DFT results

PBE+D3(BJ) predicts that Hg₂GeO₄ (space group Fddd) has an electron band mass of 0.45 m_e.
r²SCAN gives β-Sn₃N₄ an electron band mass of 0.11 m_e.
r²SCAN predicts that NbScO₄ (space group I4̄m2) (remark: doubtful) has an electron band mass of 0.51 m_e.
GGA-PBE gives TiHfSrBaO₆ (space group Pmmm) an electron band mass of 0.68 m_e.
SCAN predicts that GeSb₂Se₂Te₂ (space group R3m) (remark: doubtful) has an electron band mass of 0.13 m_e.
GGA-PBE predicts that Sc₄O₃SeS₂ (space group C2) (remark: doubtful) has an electron band mass of 1.83 m_e.
r2SCAN+D3(BJ) gives a sheet of 2H-WSSe (space group P63mc) (2 layers) an electron band mass of 0.33 m_e.
GGA-PBE predicts that Ta2NbVO10 (space group Pm) (remark: doubtful) has an electron band mass of 1.83 m_e.
vdW-DF2 predicts that a free-standing 2D crystal of kawazulite (Bi₂Te₂Se) (3L) has an electron band mass of 0.09 m_e.
rev-vdW-DF2 predicts that TaCu₃SeS₃ (space group R3m) has an electron band mass of 1.18 m_e.
DFT-LDA predicts that a free-standing 2D crystal of Sn₂Ge₆S₃Se₅ (space group Pm) (2L) has an electron band mass of 0.27 m_e.
GFN1-xTB (tight binding) gives SnGeSi6C8 (space group Cm) (remark: doubtful) an electron band mass of 0.44 m_e.
r2SCAN+D4 predicts that Na2LiGa3S3Se3 (space group P31m) has an electron band mass of 0.45 m_e.
PBE+D3(BJ) predicts that a free-standing 2D crystal of ordered InSe₀.₅S₀.₅ (space group P3m1) (2L) has an electron band mass of 0.19 m_e.
r²SCAN gives Mg₂Sr₄P₃Cl₃ (space group C2/m) (remark: doubtful: the gap is so narrow that the bands may be inverted) an electron band mass of 0.29 m_e.
GGA-PBEsol gives Ta₂ScYO₈ (space group P2) (remark: doubtful) an electron band mass of 1.75 m_e.